crystal & system & theory & result \\
\hline
Re/1H-MoS$_{2}$ free-standing monolayer with a four-S vacancy cluster made of two adjacent empty columns (one Re atom) & relaxed adsorption geometry & r2SCAN+rVV10 & net Bader charge of Re -0.01 e; Re magnetic moment (Hirshfeld) 0.26 μB; total magnetization 1 μB; shortest rhenium–molybdenum distance 2.31 Å; shortest rhenium–sulfur distance 2.43 Å \\
single Re atom on free-standing graphene with a six-atom hole (one ring) & relaxed adsorption geometry & r2SCAN+rVV10 & net Bader charge of Re 1.17 e; shortest rhenium–carbon distance 2.14 Å \\